Computed values

- Mg solute at the (20-21)[1-210] STGB in hcp Ru, substituting for Ru, 4.18 solute atoms per nm²: r²SCAN minimum Mg-Ru distance 2.70 angstrom, minimum Mg-Mg internuclear distance 2.70 angstrom, Bader partial charge on the Mg solute 1.56 e, expansion normal to the boundary relative to the clean boundary 0.10 angstrom